formula; symmetry; method; average of the 3 shortest interatomic distances from the S site [Å]
barium sulphite (BaSO3); P21/m, #11; DFT-r2SCAN; 1.533
InAl2S3; C2/m, #12; r²SCAN+D3(BJ); 2.397
ordered Hf0.75Zr0.25S2; P2/m, #10; DFT-HSE06; 2.535